Formula  Case  Functional  Remark  Result
Si dangling-bond site (neighbours: two O, one Ge) near the SiO2-on-Ge(001) interface  1.1 Å into the amorphous SiO2 from interface 2, total charge +1, reaction: Si-H → bare Si + H in a nearby bond  HSE06  one path at one site in one model; a route with other bond changes is lower; the climb out of an intermediate well exceeds this barrier; more than one step, with one saddle converged; this method missed its lab check  ETS − EFS 0.29 eV
GeO2(110) (rutile) with a fluorinated surface of 5.6 terminal and 5.6 bridging F per square nanometre  etch step *GeF2 + *O + HF(g) + HF(g) → *GeF2-F + *O-H + HF(g) (HF splitting its H-F bond over GeF2 and O, with a second HF as the proton's relay), Ge site with starting neighbours O 1.84, O 1.84, O 1.86, O 1.86, F 1.92, F 1.92 Å, cell area 1.07 nm²  RPBE//r2SCAN+rVV10  not checked against measurements; other bonds change too; sensitive to the slab's thickness; the product isn't quite the equation's  backward activation energy Ea,b (adsorbed products as reference) 0.19 eV
clean GaP(110)  etch step *GaF + HF(g) → *GaF-F + H (on 1 P) (HF splitting its H-F bond; once the site has reacted with 1 HF), 1.25 nm² slab cell  RPBE//r2SCAN+rVV10  not checked against measurements; other bonds change too; the product isn't quite the equation's  Eb,rev 1.39 eV
bare (111)B face of InAs reconstructed with 2×2 periodicity  reaction Al(CH3)3(g) → Al(CH3)2* + CH3* (dissociative adsorption) at two atoms of one trimer (bare As and bare As), in-plane supercell area 1.92 nm²  rev-vdW-DF2//r2SCAN+rVV10  r2SCAN+rVV10 missed its lab check on barriers; other bonds change too  energy barrier of the reverse step 0.05 eV
regular Si–O bond near the nitrided SiO2/Si(001) interface  0.9 Å into the amorphous SiO2 from interface 1, total charge 0, reaction: among the atoms of Si-O + H2O, a step that breaks O-H and forms Si-O and O-H  HISS  one path at one site in one model; a more direct path may be much lower; a higher saddle may be missing; not checked against measurements  ETS − EFS 0.56 eV
O vacancy in the vicinity of the a-Al2O3/a-ZrO2 interface  0.6 Å into the amorphous ZrO2 from interface 1, total charge 0, reaction: the O vacancy + H2 → 2 H on its cations  RPBE  one path at one site in one model; the H2 is bound to the site; an end point may not be fully relaxed; more than one step, with one saddle converged; not checked against measurements  ETS − EFS 0.99 eV
bare a-HfO2  reaction Hf(NMe2)4 → Hf(NMe2)3* + NMe2* (dissociative adsorption), A_cell = 1.19 nm²  RPBE//r2SCAN+rVV10  r2SCAN+rVV10 missed its lab check on barriers; a higher saddle may lie on the way; one patch of a glass that a learned potential made; the saddle covers only a later part of the step; the saddle covers only part of the step; the saddle may be that of another motion  Ea (reverse) 0.04 eV
β-Si3N4(0001) with 6.0 NH2 and 6.0 NH per nm²  etch step (*N)SiF3 + HF(g) + HF(g) → *NH + HF(g) + SiF4(g) (HF breaking the last Si-N back bond, with a second HF as the proton's relay; once the site has reacted with 2 HF; the site also has a dative bond), 1.50 nm² cell  ωB97M-V//r2SCAN+rVV10 with a CCSD(T) cluster correction  r2SCAN+rVV10 missed its lab check on barriers; a higher saddle may lie on the way; a lower path may exist; the reference surface relaxed to a lower form; the saddle covers only a later part of the step; the saddle covers only part of the step  transition-state energy relative to the adsorbed products 2.55 eV
O vacancy in the vicinity of the a-SiO2/a-Al2O3 interface  6.1 Å into the amorphous SiO2 from interface 1, total charge 0, reaction: among the atoms of Si-Si + HF, a step that breaks F-H and forms Si-H and Si-F  HSE06  one path at one site in one model; a more direct path may be much lower; may include a change elsewhere in the stack; not checked against measurements  ETS − EFS 4.21 eV
otherwise hydrogen-covered In0.25Ga0.75N(0001) surface  reaction Mg(C5H5)2(g) + NH2* → NH(MgC5H5)* + C5H6(g) (exchange with a surface group; the two bonds swap partners) at a surface Ga atom, fractional H surface coverage 0.75, Ga-H at a neighbouring site, slab supercell with 1.11 nm² surface area per side  rev-vdW-DF2//r2SCAN+rVV10  not checked against measurements; a barrierless path may exist; a higher saddle may lie on the way; one random arrangement of the alloy; the saddle covers only a later part of the step; the saddle covers only part of the step  reverse barrier from an intermediate 1.09 eV
an O vacancy near the interface of SiO2 on Si0.5Ge0.5(001) strained to Si  2.0 Å into the amorphous SiO2 from interface 1, total charge +1, reaction: among the atoms of Si-H-Si, a step that breaks Si-H and forms Si-Si and O-H  HSE06  one path at one site in one model; a more direct path may be much lower; the products have a lower arrangement; not checked against measurements  ETS − EFS 1.73 eV
bare Pt(111)  reaction Ta(NMe2)5 → Ta(NMe2)4* + NMe2* (dissociative adsorption), 1.07 nm² cell  RPBE//r2SCAN+rVV10  r2SCAN+rVV10 missed its lab check on barriers; a higher saddle may lie on the way; crowded by its periodic images; its electronic state is in doubt; the saddle covers only a later part of the step; the saddle covers only part of the step; the saddle may be that of another motion  Ea,rev (largest minimum-to-saddle rise) 0.51 eV
SiO2 on pseudomorphic Si0.75Ge0.25(001) with the in-plane lattice constant of Si  Si dangling bond (backed by two Si and one Ge, a model of the Pb1 centre) near the interface, 1.0 Å into the Si0.75Ge0.25 from interface 1, total charge 0, reaction: Si• + H2S → Si-SH + H  RPBE  one path at one site in one model; an end point may not be fully relaxed; the end is hardly a minimum; not checked against measurements  ETS − EFS 0.07 eV; energy change of the reaction (products minus reactants) 1.78 eV
hydroxylated α-Al2O3(0001), with 15.3 bridging OH per nm²  reaction O-H* + WCl6 → O-WCl5* + HCl (first ligand exchange), A_cell = 1.37 nm²  rev-vdW-DF2//r2SCAN+rVV10  r2SCAN+rVV10 missed its lab check on barriers; a higher saddle may lie on the way; other bonds change too; the saddle covers only a later part of the step; the saddle covers only part of the step  reverse energy barrier from the product state before desorption 0.62 eV
fluorinated wurtzite ZnO(10-10) with 11.9 F per nm²  etch step HF(g) → F (on 3 Zn) + H (on 1 O), with the surface's O-Zn parted (HF splitting its H-F bond, starting over Zn and O), A_cell = 1.34 nm²  RPBE//r2SCAN+rVV10  not checked against measurements; a higher saddle may lie on the way; a lower path may exist; the saddle covers only a later part of the step; the saddle covers only part of the step; the surface is metastable, as it has a lower form  Ea (reverse) -0.20 eV
hydrogen-passivated germanium (110) surface outside the reaction site  reaction Si2H5* + H* → SiH2* + SiH4(g) (elimination from an adsorbed fragment; the group's SiH3 leaves with the other site's H) at two bonded surface atoms (Ge-Si2H5 and Ge-H), in-plane supercell area 1.36 nm²  rev-vdW-DF2//r2SCAN+rVV10  not checked against measurements; other bonds change too  energy barrier of the reverse surface reaction, from adsorbed products 0.94 eV